First-principles data

rev-vdW-DF2 gives an ordered monolayer of the silanetriol C8H20O3Si (O-H* + R-Si(OH)3 → O-Si(OH)2R* + H2O, R = octyl) on hydroxylated α-Al$_2$O$_3$(0001) (15.3 bridging OH/nm²) (5.11 molecules/nm², 1 per cell) (remark: this kind of calculation missed its lab check; such tilts were far too large; the silanes aren't cross-linked) a tilt of the tails from the surface normal of 4 degrees.
rev-vdW-DF2 gives an ordered monolayer of the alkyne C6H10 (R-C≡CH → RCC* + ½ H2, R = butyl) on bare Cu(111) (4.55 molecules per nm², 1 per cell) (remark: this kind of calculation missed its lab check; such tilts were far too large) a tilt of the tails from the surface normal of 49 degrees.
rev-vdW-DF2 predicts that an ordered monolayer of the carboxylic acid C13H10O2 (R-COOH → RCOO* + ½ H2, R = biphenyl-4-yl) on clean ruthenium (0001) surface (3.17 molecules/nm², 1 per cell) (remark: this kind of calculation missed its lab check; such tilts were far too large) has a tilt of the tails from the surface normal of 41 degrees.